DFT results

indium monotelluride in #194 (-3.6% biaxial strain in the (0001) plane) was studied in PBEsol+D3(BJ), where its lowest optical phonon frequency at Γ (imaginary shown as negative) equals 19.96 1/cm.
Within GGA-PBEsol, rock-salt titanium carbide (+3% biaxial strain in the (111) plane, other dimensions held) is found to have a lowest optical phonon frequency at Γ (imaginary shown as negative) of 460.7 1/cm.
SnSi3O8 in P3 was studied in GGA-PBEsol, where its lowest optical phonon frequency at Γ (imaginary shown as negative) equals -68.59 1/cm.
Within GGA-PBEsol, AlTaO4 in Cmmm is found to have a lowest optical phonon frequency at Γ (imaginary shown as negative) of 108.0 1/cm and an average high-frequency dielectric constant of 4.700.
Within SevenNet-0 (machine-learned potential), RhCuAl2 in P4/mmm (remark: doubtful: it relaxed to a cell whose proportions differ from the given one's by over 8%) is found to have a lowest optical phonon frequency at Γ (imaginary shown as negative) of 97.41 1/cm.
Within PET-OMat-S (machine-learned potential), fluorite-type Al2Cu in Fm-3m (+3% biaxial strain in the (001) plane, other dimensions held) is found to have a lowest optical phonon frequency at Γ (imaginary shown as negative) of 226.5 1/cm.
TiW in Cmmm (+3% biaxial strain in the (010) plane) was studied in GGA-PBE, where its lowest optical phonon frequency at Γ (imaginary shown as negative) equals 137.3 1/cm.
A two-dimensional structure of rhodium dioxide (+2% biaxial strain in its plane) was studied in GGA-PBE, where its lowest optical phonon frequency at Γ (imaginary shown as negative) equals 425.1 1/cm.